Bi$_{2}$TlO$_{4}$F in C2/m / PBEsol / lowest optical-branch frequency at the BZ center (negative for an imaginary mode): 51.19 cm-1 / mean high-frequency relative permittivity: 6.701 / zero-frequency electronic refractive index (directional average): 2.589